compound; symmetry; system; theory; remark; result
t-Te; -; F_{i}; r²SCAN+rVV10; -; "shortest F–Te bond length, q = +1 2.16 Å; shortest F–Te bond length, q = -1 2.40 Å"
gaseous W(NtBu)(NMe2)2⁺; -; doublet, cation of: (tert-butylimido)bis(dimethylamido)tungsten; ωB97X-D3(BJ); -; ZPVE 7.987 eV
bare (-111) surface of monoclinic HfO2; -; "surface Hf atom (bonded to 6 O, and to N of the adsorbate; 1.1 Å below the adsorbate-free surface's top heavy atom) beside intact adsorbed SiMe2(NMe2)2, coverage 0.76 per nm²"; PBEsol ΔSCF on r²SCAN+rVV10 geometries; "its lab check passed, but had no case like this; its calibration, in a metal, may not carry over; at best metastable, as a reacted form is lower; less sure for a transition metal in a compound"; Hf 4f7/2 core ionization energy (relative to the vacuum level of the surface with no adsorbate, calibrated using one experimental peak) 21.41 eV
clean (0001) facet of Ru; -; "reaction Ru(PhEt)(Et-chd) → Ru(PhEt)* + Et-chd* (Ru(PhEt)(Et-chd) = (1-ethyl-1,4-cyclohexadiene)(ethylbenzene)ruthenium) at a full inhibitor layer of aniline (bound by aniline → C6H6N* + ½ H2; 1.9 per nm²), less one molecule per cell,, 1.57 nm² cell"; rev-vdW-DF2//r²SCAN+rVV10; "not checked against measurements; from a constrained structure, not a true saddle"; "transition-state energy referenced to the reactants at infinite separation -0.67 eV; E_TS − E_IS, with the adsorbed state as initial state (IS) 1.83 eV; inhibitor-induced shift in transition-state energy (inhibited minus uninhibited surface, each at its best site) 0.99 eV"
HF attack on a SiH3-GeH3 cluster representing SiGe with Si–Ge bond rupture in aqueous medium; -; 3 further explicit waters, etchant at 1 mol/L, associative path; PBE0-D3(BJ)/SMD//B3LYP-D4; this method missed its lab check; "complexation free energy at 25 °C (reactant complex minus separated reactants) 28.0 kJ/mol; ΔG(separated reactants → TS1) for Si-F formation with 2 H transfers at 25 °C 77.9 kJ/mol; ΔG(separated reactants → intermediate adduct) at 25 °C 76.0 kJ/mol; Gibbs free energy ΔG at 25 °C of the second transition state, involving cleavage of the Si–Ge bond and 2 hydrogen transfers, referenced to infinitely separated reactants 89.1 kJ/mol; product-complex free energy at 25 °C, referenced to the free reactants -27.7 kJ/mol"
wurtzite GaN; P63mc; Al on Ga's site next to interstitial H, charge -1; r2SCAN meta-GGA; -; "mean Bader charge on 2 Ga atoms at 3.4 Å from the defect centre 1.61 e; net atomic charge from Bader analysis for one Ga atom 3.5 Å from the center of the defect 1.61 e"
otherwise clean Si(001)-2×1, with its top layer of Ge; -; "reaction SiHCl* → Si* + HCl(g) (elimination from an adsorbed fragment; the group's Cl leaves with one of its own H atoms) bridging the two atoms of one dimer (Ge and Ge), 2.36 nm² cell"; RPBE//r²SCAN+rVV10; not checked against measurements; "reaction energy with products at infinite separation 1.75 eV; ΔE_r to the adsorbed product state, prior to desorption 1.76 eV; ΔE_des of the gaseous product -0.01 eV"
amorphous In-Zn oxide (In:Zn = 1:2); -; O atom (neighbours Zn at 1.99 Å (which has 4 O), In at 2.09 Å (5 O), In at 2.18 Å (6 O)), defect-free, quenched sample 1; HSE06 ΔSCF on r²SCAN geometries; "not checked against measurements; a learned potential made the glass"; O 1s XPS binding energy shift vs. the mean over O atoms in the defect-free film -0.41 eV
gas-phase dissociative ionization e⁻ + Sb(NMe2)2 → Sb(NMe2)⁺ + NMe2 + 2 e⁻; -; -; B2GP-PLYP-D3(BJ)//ωB97X-D3(BJ); "not checked against measurements; spin-contaminated"; thermochemical threshold E_th(0 K) 8.94 eV
Ni_2 on single-layer WS2; -; unreacted with the surface; DFT (PBEsol); the same calculation in r2SCAN+rVV10 missed its lab check; energy of the heaped or upright form less the flat-lying form 2.23 eV
bare TiN(100) slab; -; "bis(ethylcyclopentadienyl)ruthenium adsorbed on a full inhibitor layer of benzenethiol (bound by PhSH → C6H5S* + ½ H2; 2.8 per nm²), 1.78 nm² cell"; transition-state theory on rev-vdW-DF2//r²SCAN+rVV10; "not checked against measurements; with estimated vibrations"; "Arrhenius parameter E_a of molecular desorption at 250 °C 0.61 eV; base-10 logarithm of the rate constant for desorption of the intact molecule in s⁻¹ at 150 °C 10.9; base-10 logarithm of the rate constant for desorption of the intact molecule in s⁻¹ at 250 °C 12.4"
anatase TiO2 with 4 Sc for Ti and 4 Sb for Ti in 8 formula units; -; lowest arrangement found, stress-free, space group I-4m2, the ideal anatase cell's axes a ≤ b; DFT-LDA; the same calculation in r2SCAN+rVV10 missed its lab check; "soft-mode frequency along the a axis 277 cm⁻¹; frequency of the soft mode polarized along b 277 cm⁻¹; wavenumber of the soft transverse optical phonon polarised along c 421 cm⁻¹; fraction of the a-axis ionic permittivity due to the soft mode 0.37; fraction of the b-axis ionic permittivity due to the soft mode 0.37; soft-mode share of the c-axis lattice permittivity 0.75"
bare Mo(110); -; "O atom (in C5H13O2Si; bonded to C and Si) of reacted Si(nPr)(OMe)3 (split into C5H13O2Si (on Mo) and CH3O (on Mo)), coverage 0.65 per nm²"; r²SCAN on r²SCAN+rVV10 geometries; other products may be lower; "initial-state Bader charge of O (no core hole) -1.39 e; final-state partial charge on O from Bader analysis, including the charge of the core hole -0.80 e; adsorbate's uptake of Bader electrons in response to core ionisation (overstates the charge transfer) 0.63"
EtCp–SiI3 bond scission in adsorbed cyclo[C(CH2CH3)(SiI3)CHCHCHCH] on Ni/Si-terminated NiSi(111) (both fragments adsorbed); -; -; rev-vdW-DF2; "the saddle is mainly another motion than the bond's breaking; further bonds break past the saddle"; "d(C–Si) at the transition state for the bond being cleaved 2.01 Å; abs(ν_imag) at the TS, rigid slab 24 cm⁻¹; q_ads(TS), net Bader charge -1.44 e; ΔE_ZPE‡ for the forward reaction -0.03 eV"
HfZrO4; Pc; interstitial O next to interstitial O, polar orthorhombic phase, Hf and Zr in alternate (001) planes, charge -1, spin 1/2, about C1 symmetry, nucleus: O with 1 O at 1.43 Å, 2 Zr at 2.09 to 2.14 Å and 1 Hf at 2.69 Å, part of the defect, 3.09 Å from the atom with the most spin; DD-PBE0 on HSE06 geometries; this charge is never the stable one; "¹⁷O isotropic hyperfine coupling constant 0.09 MHz; ¹⁷O dipolar hyperfine coupling T (A∥ = a_iso + 2T) -0.35 MHz; e²qQ/h for ¹⁷O -17.5 MHz; N↑ − N↓ in the atom's Voronoi cell 0.000 electrons"
H2S adsorbed on Ir(111)-(2×2)-O with 0.25 ML O in fcc hollows; -; coverage 0.98 per nm², intact; r²SCAN+rVV10; not checked against measurements; adsorption energy (negative if bound) -1.51 eV
reaction Rh(Cp)* → Rh(cyclo[CCHCHCHCH])* + H* on Al/Rh-terminated RhAl(110); -; -; harmonic transition-state theory on optB88-vdW//rev-vdW-DF2; the same calculation in rev-vdW-DF2 missed its lab check on barriers; "200 °C forward rate constant, log10(k/s⁻¹) -1.7; 300 °C forward rate constant, log10(k/s⁻¹) 0.8; 400 °C forward rate constant, log10(k/s⁻¹) 2.5; log10 of the reverse rate constant in s⁻¹ at 300 °C, per site at unit coverages 7.6"
a-SiN:H with 20 at.% H (Si44N62H26 model); -; reaction Si-N + HF → Si-F + H-N of one molecule with one Si-N bond, at one 1.8 Å bond picked as typical, with the attacked Si bonded to 4 N, and the leaving N to 3 Si at angles of 113° and 140° to the bond; rev-vdW-DF2 on r²SCAN+rVV10 geometries; "barely checked against measurements; the glass is a bond-switching model; probably about 0.2 eV too low, to judge by coupled cluster on molecules; the attacked bond doesn't fully break; a higher saddle may lie on the way"; "saddle-point energy (isolated molecule + pristine glass taken as zero) 1.02 eV; energy barrier relative to the most stable pre-reaction complex at the bond 1.15 eV"
monoclinic (P21/c) HfO2 with Mg on 3.12% of the cation sites and compensating vacancies on 1.56% of the O sites; -; clamped to the polar phase's (111) plane at +3% biaxial strain, in its own lowest orientation, one quasi-random Hf31MgO63 cell; HSE06 on r²SCAN+rVV10 geometries; not checked against measurements; "highest occupied energy level vs. that of the ferroelectric Pca2_1 film, aligned on the anions -0.13 eV; CBM position referenced to the CBM of the polar Pca21 film, using anion alignment -0.07 eV"
amorphous InGaZnO_x (In/Ga/Zn molar ratio 2/1/1); -; "In atom (neighbours O at 2.04, 2.07, 2.07 and 2.12 Å; nearest metal Zn at 3.23 Å; 2.21 Å from the defect) at an O vacancy (charge +2; the missing O was bonded to 3 In and 1 Zn; nearest metals In at 2.2 Å, In at 2.6 Å, Zn at 2.7 Å, In at 2.7 Å and In at 3.3 Å)"; r²SCAN ΔSCF; "not checked against measurements; a learned potential made the glass; includes a lasting rearrangement of the glass; without the cell's charged background, about 0.2 eV higher per unit of positive charge"; In 3d XPS binding energy shift vs. the mean over In atoms in the defect-free film 0.53 eV
disordered RuO2 layer on Ru(0001), with 3.8 OH per nm² (a model of ruthenium's native oxide); -; "MoCl5 adsorbed on a full inhibitor layer of acetic acid (bound by AcOH + OH* → C2H3O2* + H2O; 3.8 per nm²), less one molecule per cell,, 1.57 nm² cell, gas at 10 Pa"; transition-state theory on rev-vdW-DF2//r²SCAN+rVV10; "not checked against measurements; its electronic state is in doubt; one patch of a glass that a learned potential made; the reference layer relaxed to a lower form; with estimated vibrations"; log10 of the equilibrium fractional coverage by the intact molecule at 400 °C, ignoring reactions -3.3
In single atom + 21.8° 5/7 tilt GB (B-B bonds) in free-standing h-BN monolayer; -; where it lands from below; r²SCAN+rVV10; -; "atoms-in-molecules (AIM) charge on In 0.40 e; m_Hirshfeld(In) 0.42 Bohr magnetons; total spin moment of the cell 1 Bohr magnetons; shortest In-B distance 2.73 Å"
zinc-blende InAs; -; C_{As}; r²SCAN+rVV10; -; Bader charge on C for defect charge state q = -1 -1.35 e
a-Al2O3 (7.2 OH/nm²); -; inhibitor layer of pivalic acid (bound by tBuCOOH + OH* → C5H9O2* + H2O), 1.11 nm² cell; ωB97M-V//r²SCAN+rVV10; "r2SCAN+rVV10 missed its lab check on layers' densities and losses; one patch of a glass that a learned potential made; the slab has a lower form"; saturation packing density, limited by available sites or by a loss of over 1.0 eV in energy gain relative to the first molecule 3.6 molecules per nm²
gas-phase dissociative electron attachment e⁻ + Co(OMe) → Co + OCH3⁻; -; -; B2GP-PLYP-D3(BJ)//ωB97X-D3(BJ); "not checked against measurements; a ground state's spin is unsure"; thermochemical threshold E_th(0 K) 1.08 eV
otherwise H-covered Si(110); -; reaction SiHCl3(g) → SiCl3* + H* (dissociative adsorption) at two bonded surface atoms (bare Si and bare Si), 1.25 nm² cell; transition-state theory on HSE06-D3(BJ)//r²SCAN+rVV10 with a ωB97M-V cluster correction; r2SCAN+rVV10 missed its lab check on barriers; "lg(k/s⁻¹), adsorbed state → TS, at 800 °C 8.6; lg(k/s⁻¹), adsorbed state → TS, at 1000 °C 9.1"
[Zn(NH3)3(OH)]⁺ dissolved in water; -; tetrahedral, singlet; ωB97M-V/SMD//B3LYP-D4 with no outer waters; -; "E_HOMO -10.095 eV; lowest virtual orbital energy ε_L (possibly a diffuse state) 0.707 eV; continuum-model energy of solvation -328.8 kJ/mol; magnitude of the dipole moment with the center of mass as origin 10.76 D"
GaAs (space group F-43m) doped with 8.1×10²⁰ cm⁻³ Zn occupying 3.7% of the Ga sublattice; -; periodic array of neutral dopants, at the undoped r2SCAN lattice, no spin-orbit coupling; TASK on r²SCAN geometries; the same calculation in HSE06 missed its lab check; "Moss–Burstein shift from rigid-band doping of the pure host to the same hole concentration 0.465 eV; optical effective mass of the undoped host at the same hole concentration in the rigid-band approximation 0.404 m0; unscreened Drude plasma frequency of the pure host with equivalent rigid-band hole doping 1.67 eV"
amorphous In-Ga-Zn oxide (In:Ga:Zn = 2:1:3); -; "Zn atom (bonded to 5 O; 2.74 Å from the defect) at interstitial H (charge -1; as a hydroxyl; nearest metals In at 2.5 Å, Zn at 2.7 Å, In at 2.8 Å, In at 2.8 Å and In at 3.1 Å)"; HSE06 on r²SCAN geometries; "such values missed their lab check; a learned potential made the glass; it may ionize in a larger cell; metals trap two of the electrons, and in HSE06 such forms are almost never as stable as charge +1; includes a lasting rearrangement of the glass"; ⁶⁷Zn NQCC (C_Q) 15.0 MHz
reaction between adsorbed Al(CH3CH(CH2)CH3)2 and adsorbed TaCl5 yielding Al(CH3CH(CH2)CH3)2Cl and TaCl4 adsorbates on aluminum-terminated Al3Ta(110); -; -; harmonic transition-state theory on r²SCAN+rVV10//rev-vdW-DF2; "the same calculation in rev-vdW-DF2 missed its lab check on barriers; a lower minimum lies just before the saddle"; "log10 of the forward rate coefficient in s⁻¹ per surface site at 200 °C, for unit coverages of the reactants 8.9; log10 of the forward rate coefficient in s⁻¹ per surface site at 300 °C, for unit coverages of the reactants 9.5; log10 of the forward rate coefficient in s⁻¹ per surface site at 400 °C, for unit coverages of the reactants 9.9"
dissociative attachment process e + SiF3Cl → F⁻ + SiF2Cl in the gas phase; -; -; r²SCAN-D4//ωB97X-D3(BJ); not checked against measurements; thermochemical threshold E_th(0 K) 3.44 eV
AlN (wurtzite), Sc content 41.7% of cation sites; -; stress-free, one quasi-random Al28Sc20N48 cell, uniform polarization reversal through the layered hexagonal structure; r²SCAN+rVV10; not checked against measurements; energy of the switched state referenced to the as-built state, dopants staying on the same sites -2.6 meV per formula unit